Simulation summary

1. La7Pt3(10-10) slab in P63mc, No. 186, La termination above 2 La: r2SCAN meta-GGA displacement of surface lanthanum atoms away from the middle of the slab 0.12 Å
2. Ga2S4Zn in P-42m, No. 111, V(Zn): r²SCAN with HSE06 band edges (remark: further charges may be stable) 0–0 transition energy for electron capture starting from charge state -1 1.50 eV, relaxation energy for electron capture in charge state -1 0.63 eV, average phonon energy for electron capture in charge state -1 31 meV, Huang–Rhys factor S (lower bound, electron capture, q = -1) 20.7, classical nonradiative multiphonon (NMP) barrier for electron capture in charge state -1 0.29 eV, luminescence peak if a centre of charge -1 captures an electron radiatively 0.86 eV
3. YScO3 in P63cm, Er on Y's site, site 2a at 0 0 0, in the growth that favours it most: r²SCAN with HSE06 band edges defect formation energy E^f for a mid-gap Fermi level 0.12 eV
4. cristobalite-like GeSe2 in I-42d, No. 122, V(Ge)×, at the Ge-rich extreme: r²SCAN+rVV10 change in net magnetic moment 0.0 μB